Simulation summary

In at the [1-210](20-21) STGB in hcp Ru (tilt axis [1-210], boundary plane (20-21)), Γ = 1/0.72 atoms/nm² by GGA-PBEsol (remark: the same calculation in r2SCAN missed its lab check) -> solute segregation energy to the lowest-energy site from a substitutional site in bulk Ru (negative if bound) -1.15 eV